DFT results

| formula | case | theory | remark | N 1s core-level binding energy (CLBE, from the surface's pre-adsorption vacuum level, aligned to one measured peak) [eV] | N 1s core-level shift with respect to the substrate line [eV] |
|---|---|---|---|---|---|
| (0001) surface of β-Si3N4 with OH and NH coverages of 6.0 and 6.0 nm⁻² | N atom (in C11H24N3Zr; bonded to 2 C and Zr; N-C 1.45 Å, N-Zr 2.06 Å) of reacted ZrCp(NMe2)3 (turned into C11H24N3Zr (with H from the slab, on O)), surface coverage 0.67 nm⁻² | PBEsol ΔSCF on r2SCAN+rVV10 geometries | its lab check passed, but had no case like this; the surface is metastable, as it has a lower form; other products may be lower | 403.02 | 0.10 |